Calculated properties

r²SCAN, from the optical spectrum predicts that D022 HfAl3 (wavelength: 633, thickness: 10) has a plasma frequency of the conduction electrons of 5.01 eV.

r²SCAN, from the optical spectrum predicts that TiCuGeAs (space group P4/nmm) has a plasma frequency of the conduction electrons of 2.85 eV.

r²SCAN, from the optical spectrum gives Nb5Cu4Si4 (space group I4/m) a plasma frequency of the conduction electrons of 2.53 eV.

r²SCAN, from the optical spectrum predicts that Cr3Si (space group Pm-3n) has a plasma frequency of the conduction electrons of 4.21 eV.

r²SCAN, from the optical spectrum predicts that Pt2InGa (space group Pmmn) (wavelength: 1200, thickness: 10) has a plasma frequency of the conduction electrons of 6.30 eV.

r²SCAN, from the optical spectrum predicts that TiV2N (space group P4/nmm) has a plasma frequency of the conduction electrons of 3.03 eV.

r²SCAN+rVV10, from the optical spectrum gives ScRh5 (space group Cmmm) a plasma frequency of the conduction electrons of 5.00 eV.

r²SCAN, from the optical spectrum predicts that Ni3Cu13 (space group C2/m) has a plasma frequency of the conduction electrons of 5.92 eV.

r²SCAN, from the optical spectrum gives Hf8C4N3 (space group C2/m) a plasma frequency of the conduction electrons of 3.78 eV.

r²SCAN+D4, from the optical spectrum gives TiTeSe (space group C2/m) a plasma frequency of the conduction electrons of 1.77 eV.

r²SCAN, from the optical spectrum gives Nb2Co3Si (space group P63/mmc) a plasma frequency of the conduction electrons of 2.41 eV.

r²SCAN, from the optical spectrum predicts that Ta2Se (space group C2/m) has a plasma frequency of the conduction electrons of 2.75 eV.

r²SCAN, from the optical spectrum gives La3PTe2 (space group C2/m) a plasma frequency of the conduction electrons of 3.16 eV.

r²SCAN, from the optical spectrum gives Ta4GaSi (space group I422) a plasma frequency of the conduction electrons of 3.67 eV.

r²SCAN, from the optical spectrum gives Tm3NiSi3 (space group C2/m) a plasma frequency of the conduction electrons of 2.46 eV.

r²SCAN, from the optical spectrum gives Rh2In5 (space group P6_3/mmc) a plasma frequency of the conduction electrons of 2.20 eV.

r²SCAN, from the optical spectrum gives Nb5Ge3 (space group I4/mcm) a plasma frequency of the conduction electrons of 2.86 eV.

r²SCAN, from the optical spectrum predicts that YZr2Sn (space group Cmcm) has a plasma frequency of the conduction electrons of 1.90 eV.

r²SCAN, from the optical spectrum predicts that PdTe5 (space group P2/m) has a plasma frequency of the conduction electrons of 5.31 eV.

r²SCAN, from the optical spectrum predicts that ScNb2C3 (space group Pnma) has a plasma frequency of the conduction electrons of 4.11 eV.

r²SCAN, from the optical spectrum predicts that BiSc6Se5 (space group C2/m) has a plasma frequency of the conduction electrons of 3.40 eV.

r²SCAN, from the optical spectrum gives WMo2 (space group Fmmm) a plasma frequency of the conduction electrons of 7.92 eV.

r²SCAN, from the optical spectrum predicts that Sc2Cu2In (space group P4/mbm) has a plasma frequency of the conduction electrons of 4.10 eV.

r²SCAN, from the optical spectrum predicts that LiMgPtGe (space group F-43m) has a plasma frequency of the conduction electrons of 6.45 eV.

r²SCAN, from the optical spectrum predicts that MnPd2 (space group Pnma) has a plasma frequency of the conduction electrons of 3.79 eV.

r²SCAN+rVV10, from the optical spectrum predicts that InSn3Bi (space group P2_1/m) has a plasma frequency of the conduction electrons of 5.70 eV.

r²SCAN, from the optical spectrum predicts that NbPtGe (space group Pnma) has a plasma frequency of the conduction electrons of 2.73 eV.

r²SCAN, from the optical spectrum predicts that LaAu3Si2 (space group Cmcm) has a plasma frequency of the conduction electrons of 4.70 eV.

r²SCAN, from the optical spectrum gives Sr2ZnAl (space group R3m) a plasma frequency of the conduction electrons of 3.46 eV.

r²SCAN, from the optical spectrum predicts that ScGa (space group Cmcm) has a plasma frequency of the conduction electrons of 3.52 eV.

PBEsol, from the optical spectrum gives CaAuP (space group P6_3/mmc) (wavelength: 633, thickness: 10) a plasma frequency of the conduction electrons of 1.56 eV.

PBEsol, from the optical spectrum gives InNb3N4 (space group Pm-3m) (wavelength: 800, thickness: 10) a plasma frequency of the conduction electrons of 7.34 eV.